## amorphous InGaZnO₄, O atom (bonded to 1 Ga and 2 Zn; to 1 In, 1 Ga and 2 Zn without the defect; 3.00 Å from the defect) at an O vacancy (charge +2; the missing O was bonded to 1 Ga and 2 Zn; nearest metals Zn at 2.2 Å, Ga at 2.5 Å, Zn at 2.8 Å, Ga at 3.1 Å and Ga at 3.5 Å)
HSE06 on r2SCAN geometries results
remark: such values missed their lab check; a learned potential made the glass
C_Q (e²qQ/h) of ¹⁷O: 5.07 MHz